Computed values

α-quartz SiO2 (space group P3221), B on Si's site next to C on O's site, charge 0, C1 symmetry, atom: the defect's C, with 1 O, 1 B and 1 Si as neighbours / r2SCAN / on-site force constant (stiffest axis, with all other atoms held) 41.5 eV/Å² / on-site force constant (middle axis, with all other atoms held) 36.7 eV/Å² / on-site force constant (softest axis, with all other atoms held) 8.19 eV/Å²
reaction [Ge(OH)$_5$]⁻ + H$_2$O$_2$ ⇌ [Ge(HO$_2$)(OH)$_4$]⁻ + H$_2$O in aqueous solution, ligand, in any protonation state: peroxide / LC-ωPBE-D3(BJ)/SMD//B3LYP-D4 with no outer waters (remark: not checked against measurements, and ωB97M-V/SMD's mean absolute error on binding constants is 8.1 log units) / log10 of the equilibrium constant at 25 °C 1.5
Mn(MeCp)(CO)3 adsorbed on bare Cu(111), molecularly adsorbed at 1.14 per nm² / r2SCAN+rVV10 / net Bader charge on the adsorbate -0.08 e / work function change on adsorption -0.75 eV
TiAl (space group P4/mmm, tetragonal), SISF on (111), fault vector 1/6[11-2], 2% in-plane biaxial tensile strain / r2SCAN (remark: rough) / expansion normal to the fault -0.04 Å
the gas-phase reaction CH3CHNH → CH3CHN + H / CCSD(T)//PBE0-D3(BJ) / reaction enthalpy at 298 K 375.0 kJ/mol
amorphous In-Ga oxide (In:Ga = 1:5), Ga atom (neighbours O at 1.88, 1.88, 1.96 and 2.00 Å; nearest metal In at 3.00 Å; 2.04 Å from the defect) at an O vacancy (charge +1; the missing O was bonded to 1 In and 2 Ga; nearest metals In at 2.0 Å, Ga at 2.0 Å, Ga at 3.1 Å, Ga at 3.1 Å and Ga at 3.5 Å) / r2SCAN (remark: not checked against measurements; a learned potential made the glass; this method's Ga and In couplings were 30 to 70% too small in two measured radicals; the isotropic part lacks core polarization; this form is never the stable one in HSE06) / isotropic ⁶⁹Ga hyperfine coupling 1022 MHz / principal ⁶⁹Ga hyperfine value (smallest in size) 983 MHz / principal ⁶⁹Ga hyperfine value (middle in size) 984 MHz / principal ⁶⁹Ga hyperfine value (largest in size) 1100 MHz
bare C54-TiSi2(001), C atom (bonded to 3 H and Pt; one of 2 alike) of intact adsorbed Pt(MeCp)Me3, coverage 0.64 per nm² / RPBE ΔSCF on r2SCAN+rVV10 geometries (remark: not checked against measurements; the thin slab distorts; the surface is metastable, as it has a lower form; partly dissociated, with a bond stretched by over 18%; at best metastable, as a reacted form is lower) / core-level C 1s binding-energy shift (relative to C bonded to 3 H and Pt in gaseous Pt(MeCp)Me3, after adding the adsorbate-free surface's work function) -2.35 eV
gas-phase reaction Co(EtCp)2 → Co + [CH3][CH2][C]1[CH][CH][CH][CH]1[CH]1[CH][CH][CH][C]1[CH2][CH3] / PBE0-D3(BJ) (remark: not checked against measurements; a ground state's spin is unsure) / reaction enthalpy at 298 K 391.2 kJ/mol / reaction entropy at 298 K and 1 bar 156 J/(mol K)
Cl_O point defect in suspended monolayer BiOCl / r2SCAN+rVV10 / most stable charge with Fermi level in mid gap 1 e
interstitial N in the subsurface of Al-terminated θ-CuAl$_2$(001), weakest-bound N at 5.5 atoms/nm² (4/cell), most stable subsurface site at depth ≤ 2.15 Å, others still adsorbed / rev-vdW-DF2 (remark: a whole plane shifted sideways, so it may depend on the slab's size) / largest displacement of a host atom (in the cell, from all its N atoms together) 0.91 Å / strain energy of the host lattice (in the cell, from all its N atoms together) 1.93 eV
free pair of neutral lithium and cobalt atoms, zero of energy at infinitely separated atoms, lowest electronic state obtained / scalar-relativistic LDA (remark: not checked against measurements) / interaction energy (1.3 Å apart) 1.654 eV / interaction energy (1.4 Å apart) 0.674 eV / interaction energy (1.5 Å apart) -0.001 eV / interaction energy (1.6 Å apart) -0.571 eV / interaction energy (1.8 Å apart) -1.499 eV / interaction energy (2 Å apart) -1.948 eV
N2H4 adsorbed on Si(100)-(2×1), with one F on each dimer atom, coverage 0.85 per nm², intact / r2SCAN+rVV10 / shortest bond from adsorbate N to surface Si 2.09 Å / shortest hydrogen bond (N-H···F, from the adsorbate's H to the acceptor) 2.17 Å / largest change in N-H bond length on adsorption 0.009 Å / largest change in N-N bond length on adsorption 0.003 Å